AlIn3O6 (space group Cm) by PBEsol → formation enthalpy -1.90 eV atom⁻¹
InLiO (space group P4/mmm), at p = 7.5 GPa by PBEsol → atomic volume 12.2 Å³/atom